Calculated properties

F (I4/m, #87) (at 8 GPa) was studied in vdW-DF-cx, where its mean electron mass equals 2.04 electron masses.
Within GFN1-xTB (tight binding), Mo3SSe5 (Cm, #8) (+0.75% biaxial strain in the (001) plane) (remark: doubtful) is found to have a mean electron mass of 0.83 electron masses.
Within r²SCAN+D3(BJ), C4H10O (P1, #1) is found to have a mean electron mass of 1.97 electron masses.
A sheet of InSe was studied in GLLB-SC, where its mean electron mass equals 0.20 electron masses.
Within SCAN, LiAlSe2 (I-42d, #122) (-2.4% uniaxial strain along [100]) is found to have a mean electron mass of 0.39 electron masses.
C18H18Br2N2O2 (P-1, #2) (at 2 GPa) was studied in HSE06+D3(BJ) (remark: doubtful), where its mean electron mass equals 3.02 electron masses.
Hg2GeTe4 (I-4, #82) was studied in r²SCAN, where its mean electron mass equals 0.06 electron masses.
Within r²SCAN, CdZrSi2O7 (C2, #5) (-1.5% uniaxial strain along [100]) is found to have a mean electron mass of 0.57 electron masses.
ZnTe (P6422, #181) (at 4 GPa) was studied in HSE06, where its mean electron mass equals 0.24 electron masses. When ZnTe (F-43m) at ambient pressure is measured, the electron mass is 0.12 m_e (weighted average over directions).
Within r²SCAN, Y4Ta3NbO16 (C2) is found to have a mean electron mass of 4.98 electron masses.
Hf4SnS9Se (P3m1, #156) was studied in rev-vdW-DF2, where its mean electron mass equals 0.55 electron masses.
C14H12O8S4 (P-1, #2) was studied in LDA, where its mean electron mass equals 3.07 electron masses.
EuFCl (P4/nmm, #129) (+2% uniaxial strain along [001]) was studied in PBEsol, where its mean electron mass equals 1.00 electron masses.
CaSiCl6 (Fm-3m) was studied in r²SCAN, where its mean electron mass equals 0.48 electron masses.
Sn4TeS7 (P3m1, #156) was studied in r²SCAN+rVV10, where its mean electron mass equals 0.43 electron masses.
Within AM05, AgAlO2 (P63/mmc) (+2.25% shear strain between [0001] and [11-20]) is found to have a mean electron mass of 0.48 electron masses.
Within PBEsol, CdBH5 (C2/c, #15) (-1.5% biaxial strain in the (001) plane) is found to have a mean electron mass of 0.54 electron masses.
Within TASK, Rb2SeCl6 (Fm-3m, #225) is found to have a mean electron mass of 0.84 electron masses.
Mg4ZnS5 (R3m, #160) (-1.5% uniaxial strain along [11-20]) was studied in PBEsol, where its mean electron mass equals 0.23 electron masses.
Ca4TiN4 (P-1, #2) (-3% uniaxial strain along [001]) was studied in PBEsol, where its mean electron mass equals 0.52 electron masses.
Within PBEsol, Al4InP2Sb3 (Imm2) is found to have a mean electron mass of 0.39 electron masses.
Ca2PtO4 (Cmmm) (at 6 GPa) was studied in r²SCAN, where its mean electron mass equals 1.16 electron masses.
MgBe4SSe4 (R3m, #160) was studied in r²SCAN, where its mean electron mass equals 0.38 electron masses.
InSbSe3 (Cmc21, #36) was studied in r²SCAN+D3(BJ), where its mean electron mass equals 0.27 electron masses.
Within r²SCAN+D3(BJ), C2N4O4S3 (C2/c, #15) (-2% biaxial strain in the (001) plane) is found to have a mean electron mass of 2.73 electron masses.
Within PBEsol, Na4Li4HfTiO8 (P-1, #2) (remark: doubtful) is found to have a mean electron mass of 2.04 electron masses.
C4H5N3Se (P-1, #2) was studied in rVV10, where its mean electron mass equals 1.94 electron masses.
Within r²SCAN, YAlCO (R-3m, #166) is found to have a mean electron mass of 0.39 electron masses.
ilmenite-type MgGeO3 (+0.5% uniaxial strain along [0001]) was studied in r²SCAN+rVV10, where its mean electron mass equals 0.35 electron masses.
CaCd2S3 (C2/m, #12) was studied in HSE12 (remark: doubtful), where its mean electron mass equals 0.41 electron masses.
Within LDA+U, Ag2ScAlO4 (R-3m) is found to have a mean electron mass of 0.50 electron masses.
Within r²SCAN, C4H5N2O3P (P21/c, #14) (at 4 GPa) is found to have a mean electron mass of 2.03 electron masses.